First-principles data

Calculations on Ag6Cd3Sb4Se9S3 (R3) (temperature: 300) with Boltzmann equation in the hybrid HSE06 yield a HSE06-BTE ⟨κl⟩ at 300 K of 0.55 W/m-K, a HSE06 Boltzmann-transport lattice thermal conductivity κl along the poorest-conducting direction at 300 K of 0.54 W/m-K, an anisotropy factor κ_lat(max)/κ_lat(min) at T = 300 K from the BTE with the HSE06 hybrid functional of 1.02, an average phonon linewidth as a percentage of frequency at 300 K from a BTE calculation at the HSE06 level of 6.12 % and a relative coherence contribution to the lattice thermal conductivity at 300 K (BTE, HSE06) of 24.37 %.

Calculations on ZrSnO4 (zirconium tin oxide) (Cmmm) (temperature: 300) with Boltzmann equation in the hybrid HSE06 yield a HSE06-BTE ⟨κl⟩ at 300 K of 30.33 W/m-K, a HSE06 Boltzmann-transport lattice thermal conductivity κl along the poorest-conducting direction at 300 K of 24.41 W/m-K, an anisotropy factor κ_lat(max)/κ_lat(min) at T = 300 K from the BTE with the HSE06 hybrid functional of 1.68, an average phonon linewidth as a percentage of frequency at 300 K from a BTE calculation at the HSE06 level of 1.26 % and a relative coherence contribution to the lattice thermal conductivity at 300 K (BTE, HSE06) of 1.04 %.

With Boltzmann equation in the hybrid HSE06, we obtain for K2NiO2 (potassium nickel oxide) (Immm) (temperature: 300) a HSE06-BTE ⟨κl⟩ at 300 K of 7.59 W/m-K, a HSE06 lattice thermal conductivity along the least conductive direction at 300 K of 1.99 W/m-K, a ratio of the largest to the smallest principal lattice thermal conductivity at 300 K calculated with the HSE06 hybrid functional of 8.6, an average frequency-normalised phonon broadening at 300 K at the HSE06 level of 3.0 % and a relative coherence contribution to the lattice thermal conductivity at 300 K (BTE, HSE06) of 3.53 %.

With Boltzmann equation in the hybrid HSE06, we obtain for B6P (R-3m) (temperature: 300, grain: 20) a HSE06-BTE ⟨κl⟩ at 300 K of 221.40 W/m-K, a HSE06 Boltzmann-transport lattice thermal conductivity κl along the poorest-conducting direction at 300 K of 206.12 W/m-K, an anisotropy factor κ_lat(max)/κ_lat(min) at T = 300 K from the BTE with the HSE06 hybrid functional of 1.11, an average phonon linewidth as a percentage of frequency at 300 K from a BTE calculation at the HSE06 level of 0.13 %, a relative coherence contribution to the lattice thermal conductivity at 300 K (BTE, HSE06) of 0.12 % and an orientation-averaged phonon thermal conductivity at 300 K for a crystallite size of 20 nm, calculated with the HSE06 hybrid functional of 17.7 W/m-K. As measured, it has a thermal conductivity of 38 W/(m K) (boron carbide type, polycrystal, 300 K).

Calculations on GaAlN2 (gallium aluminum nitride) (P3m1) (temperature: 300) with Boltzmann equation in the hybrid HSE06 yield a HSE06-BTE ⟨κl⟩ at 300 K of 187.21 W/m-K, a HSE06 Boltzmann-transport lattice thermal conductivity κl along the poorest-conducting direction at 300 K of 134.89 W/m-K, an anisotropy factor κ_lat(max)/κ_lat(min) at T = 300 K from the BTE with the HSE06 hybrid functional of 1.58, an average phonon linewidth as a percentage of frequency at 300 K from a BTE calculation at the HSE06 level of 0.30 % and a relative coherence contribution to the lattice thermal conductivity at 300 K (BTE, HSE06) of 0.00 %.

Calculations on CsRbHfO3 (cesium rubidium hafnium oxide) (Pnma) (temperature: 300) with Boltzmann equation in the hybrid HSE06 yield a HSE06-BTE ⟨κl⟩ at 300 K of 1.18 W/m-K, a HSE06 Boltzmann-transport lattice thermal conductivity κl along the poorest-conducting direction at 300 K of 0.72 W/m-K, an anisotropy factor κ_lat(max)/κ_lat(min) at T = 300 K from the BTE with the HSE06 hybrid functional of 2.73, an average phonon linewidth as a percentage of frequency at 300 K from a BTE calculation at the HSE06 level of 4.47 % and a relative coherence contribution to the lattice thermal conductivity at 300 K (BTE, HSE06) of 19.90 %.

With Boltzmann equation in the hybrid HSE06, we obtain for BaAs2O6 (P63/mcm) (temperature: 300) a HSE06-BTE ⟨κl⟩ at 300 K of 13.22 W/m-K, a HSE06 lattice thermal conductivity along the least conductive direction at 300 K of 6.25 W/m-K, a ratio of the largest to the smallest principal lattice thermal conductivity at 300 K calculated with the HSE06 hybrid functional of 2.7, an average frequency-normalised phonon broadening at 300 K at the HSE06 level of 0.9 % and a relative coherence contribution to the lattice thermal conductivity at 300 K (BTE, HSE06) of 2.55 %.

With Boltzmann equation in the hybrid HSE06, we obtain for CdBe4Te5 (cadmium beryllium telluride) (P-4m2) (temperature: 300) a HSE06-BTE ⟨κl⟩ at 300 K of 11.88 W/m-K, a HSE06 Boltzmann-transport lattice thermal conductivity κl along the poorest-conducting direction at 300 K of 4.78 W/m-K, an anisotropy factor κ_lat(max)/κ_lat(min) at T = 300 K from the BTE with the HSE06 hybrid functional of 3.22, an average phonon linewidth as a percentage of frequency at 300 K from a BTE calculation at the HSE06 level of 0.54 % and a relative coherence contribution to the lattice thermal conductivity at 300 K (BTE, HSE06) of 1.18 %.

With Boltzmann equation in the hybrid HSE06, we obtain for RbBaSr3MgSbTe4 (P4/nmm) (temperature: 300) a HSE06-BTE ⟨κl⟩ at 300 K of 2.87 W/m-K, a HSE06 Boltzmann-transport lattice thermal conductivity κl along the poorest-conducting direction at 300 K of 1.02 W/m-K, an anisotropy factor κ_lat(max)/κ_lat(min) at T = 300 K from the BTE with the HSE06 hybrid functional of 3.74, an average phonon linewidth as a percentage of frequency at 300 K from a BTE calculation at the HSE06 level of 1.70 % and a relative coherence contribution to the lattice thermal conductivity at 300 K (BTE, HSE06) of 6.66 %.

Calculations on BaLa4Si3O13 (P-3) (temperature: 300) with Boltzmann equation in the hybrid HSE06 yield a HSE06-BTE ⟨κl⟩ at 300 K of 1.40 W/m-K, a HSE06 Boltzmann-transport lattice thermal conductivity κl along the poorest-conducting direction at 300 K of 1.32 W/m-K, an anisotropy factor κ_lat(max)/κ_lat(min) at T = 300 K from the BTE with the HSE06 hybrid functional of 1.17, an average frequency-normalised phonon broadening at 300 K at the HSE06 level of 3.7 % and a relative coherence contribution to the lattice thermal conductivity at 300 K (BTE, HSE06) of 34.07 %.

With Boltzmann equation in the hybrid HSE06, we obtain for BaB2C8 (Cm) (temperature: 300) a HSE06-BTE ⟨κl⟩ at 300 K of 61.30 W/m-K, an average phonon linewidth as a percentage of frequency at 300 K from a BTE calculation at the HSE06 level of 0.89 % and a relative coherence contribution to the lattice thermal conductivity at 300 K (BTE, HSE06) of 1.18 %.

Calculations on calcite-type GaBO3 (R-3c) (temperature: 300) with Boltzmann equation in the hybrid HSE06 yield a HSE06-BTE ⟨κl⟩ at 300 K of 15.65 W/m-K, a HSE06 lattice thermal conductivity along the least conductive direction at 300 K of 15.5 W/m-K, an anisotropy factor κ_lat(max)/κ_lat(min) at T = 300 K from the BTE with the HSE06 hybrid functional of 1.02, an average phonon linewidth as a percentage of frequency at 300 K from a BTE calculation at the HSE06 level of 1.16 % and a relative coherence contribution to the lattice thermal conductivity at 300 K (BTE, HSE06) of 2.57 %.

With Boltzmann equation in the hybrid HSE06, we obtain for Be2Zn7As6 (P21) (temperature: 300) a HSE06-BTE ⟨κl⟩ at 300 K of 2.12 W/m-K, a HSE06 Boltzmann-transport lattice thermal conductivity κl along the poorest-conducting direction at 300 K of 2.09 W/m-K, an anisotropy factor κ_lat(max)/κ_lat(min) at T = 300 K from the BTE with the HSE06 hybrid functional of 1.02, an average frequency-normalised phonon broadening at 300 K at the HSE06 level of 4.0 % and a fraction of the lattice thermal conductivity due to wave-like tunneling at 300 K with the HSE06 hybrid functional of 15 %.

Calculations on anatase TiO2 (I41/amd) (temperature: 300) with Boltzmann equation in the hybrid HSE06 yield a HSE06-BTE ⟨κl⟩ at 300 K of 10.31 W/m-K, a HSE06 Boltzmann-transport lattice thermal conductivity κl along the poorest-conducting direction at 300 K of 6.31 W/m-K, an anisotropy factor κ_lat(max)/κ_lat(min) at T = 300 K from the BTE with the HSE06 hybrid functional of 1.95, an average phonon linewidth as a percentage of frequency at 300 K from a BTE calculation at the HSE06 level of 3.74 % and a relative coherence contribution to the lattice thermal conductivity at 300 K (BTE, HSE06) of 6.15 %. When TiO2 (anatase, I41/amd) is measured, the thermal conductivity is 5.7 W/(m K) (300 nm polycrystalline sputtered film, through-thickness, electrical conductivity below 3 S/m, pulsed light heating thermoreflectance).

Calculations on double perovskite Ca3WO6 (temperature: 300) with Boltzmann equation in the hybrid HSE06 yield a HSE06-BTE ⟨κl⟩ at 300 K of 2.38 W/m-K, a HSE06 Boltzmann-transport lattice thermal conductivity κl along the poorest-conducting direction at 300 K of 2.33 W/m-K, an anisotropy factor κ_lat(max)/κ_lat(min) at T = 300 K from the BTE with the HSE06 hybrid functional of 1.07, an average phonon linewidth as a percentage of frequency at 300 K from a BTE calculation at the HSE06 level of 4.45 % and a relative coherence contribution to the lattice thermal conductivity at 300 K (BTE, HSE06) of 27.01 %.

With Boltzmann equation in the hybrid HSE06, we obtain for Pt2SnO6 (C2/m) (temperature: 300) a HSE06-BTE ⟨κl⟩ at 300 K of 59.19 W/m-K, a HSE06 lattice thermal conductivity along the least conductive direction at 300 K of 21.19 W/m-K, a ratio of the largest to the smallest principal lattice thermal conductivity at 300 K calculated with the HSE06 hybrid functional of 5.3, an average frequency-normalised phonon broadening at 300 K at the HSE06 level of 0.4 % and a relative coherence contribution to the lattice thermal conductivity at 300 K (BTE, HSE06) of 0.31 %.

With Boltzmann equation in the hybrid HSE06, we obtain for ThOs2P2 (Pnma) (temperature: 300) a HSE06-BTE ⟨κl⟩ at 300 K of 12.74 W/m-K, a HSE06 Boltzmann-transport lattice thermal conductivity κl along the poorest-conducting direction at 300 K of 11.10 W/m-K, an anisotropy factor κ_lat(max)/κ_lat(min) at T = 300 K from the BTE with the HSE06 hybrid functional of 1.37, an average phonon linewidth as a percentage of frequency at 300 K from a BTE calculation at the HSE06 level of 0.57 % and a relative coherence contribution to the lattice thermal conductivity at 300 K (BTE, HSE06) of 1.12 %.

Calculations on wurtzite CdS (P63mc) (temperature: 300) with Boltzmann equation in the hybrid HSE06 yield a HSE06-BTE ⟨κl⟩ at 300 K of 16.74 W/m-K, a HSE06 Boltzmann-transport lattice thermal conductivity κl along the poorest-conducting direction at 300 K of 16.23 W/m-K, an anisotropy factor κ_lat(max)/κ_lat(min) at T = 300 K from the BTE with the HSE06 hybrid functional of 1.09, an average phonon linewidth as a percentage of frequency at 300 K from a BTE calculation at the HSE06 level of 0.67 % and a relative coherence contribution to the lattice thermal conductivity at 300 K (BTE, HSE06) of 0.22 %. Experimentally, it has a thermal conductivity of 0.16 W/(cm K) (283 K).

With Boltzmann equation in the hybrid HSE06, we obtain for Na4NiPtO4 (sodium nickel platinum oxide) (Pmmm) (temperature: 300) a HSE06-BTE ⟨κl⟩ at 300 K of 15.92 W/m-K, a HSE06 lattice thermal conductivity along the least conductive direction at 300 K of 3.93 W/m-K, a ratio of the largest to the smallest principal lattice thermal conductivity at 300 K calculated with the HSE06 hybrid functional of 9.2, an average frequency-normalised phonon broadening at 300 K at the HSE06 level of 1.6 % and a relative coherence contribution to the lattice thermal conductivity at 300 K (BTE, HSE06) of 1.92 %.

With Boltzmann equation in the hybrid HSE06, we obtain for Ba3WO6 (P21/c) (temperature: 300) a HSE06-BTE ⟨κl⟩ at 300 K of 0.75 W/m-K, a HSE06 Boltzmann-transport lattice thermal conductivity κl along the poorest-conducting direction at 300 K of 0.66 W/m-K, an anisotropy factor κ_lat(max)/κ_lat(min) at T = 300 K from the BTE with the HSE06 hybrid functional of 1.30, an average phonon linewidth as a percentage of frequency at 300 K from a BTE calculation at the HSE06 level of 7.22 % and a relative coherence contribution to the lattice thermal conductivity at 300 K (BTE, HSE06) of 60.45 %.

Calculations on B3 BeS (temperature: 300, grain: 20) with Boltzmann equation in the hybrid HSE06 yield a HSE06-BTE ⟨κl⟩ at 300 K of 168.75 W/m-K, a HSE06 Boltzmann-transport lattice thermal conductivity κl along the poorest-conducting direction at 300 K of 168.75 W/m-K, an anisotropy factor κ_lat(max)/κ_lat(min) at T = 300 K from the BTE with the HSE06 hybrid functional of 1.00, an average phonon linewidth as a percentage of frequency at 300 K from a BTE calculation at the HSE06 level of 0.30 %, a relative coherence contribution to the lattice thermal conductivity at 300 K (BTE, HSE06) of 0.48 % and an orientation-averaged phonon thermal conductivity at 300 K for a crystallite size of 20 nm, calculated with the HSE06 hybrid functional of 21.8 W/m-K.

Calculations on KNi2CoO6 (Cmcm) (temperature: 300) with Boltzmann equation in the hybrid HSE06 yield a HSE06-BTE ⟨κl⟩ at 300 K of 41.68 W/m-K, a HSE06 Boltzmann-transport lattice thermal conductivity κl along the poorest-conducting direction at 300 K of 1.93 W/m-K, an anisotropy factor κ_lat(max)/κ_lat(min) at T = 300 K from the BTE with the HSE06 hybrid functional of 34.23, an average phonon linewidth as a percentage of frequency at 300 K from a BTE calculation at the HSE06 level of 0.69 % and a relative coherence contribution to the lattice thermal conductivity at 300 K (BTE, HSE06) of 1.99 %.

With Boltzmann equation in the hybrid HSE06, we obtain for MgFeGe(PO4)3 (R3c) (temperature: 300) (remark: without scattering by spins) a HSE06-BTE ⟨κl⟩ at 300 K of 3.48 W/m-K, a HSE06 lattice thermal conductivity along the least conductive direction at 300 K of 3.30 W/m-K and an anisotropy factor κ_lat(max)/κ_lat(min) at T = 300 K from the BTE with the HSE06 hybrid functional of 1.10.

Calculations on Al4Rh2O9 (aluminum rhodium oxide) (P-3c1) (temperature: 300) with Boltzmann equation in the hybrid HSE06 yield a HSE06-BTE ⟨κl⟩ at 300 K of 26.40 W/m-K, a HSE06 Boltzmann-transport lattice thermal conductivity κl along the poorest-conducting direction at 300 K of 25.50 W/m-K, an anisotropy factor κ_lat(max)/κ_lat(min) at T = 300 K from the BTE with the HSE06 hybrid functional of 1.05, an average phonon linewidth as a percentage of frequency at 300 K from a BTE calculation at the HSE06 level of 0.66 % and a relative coherence contribution to the lattice thermal conductivity at 300 K (BTE, HSE06) of 1.97 %.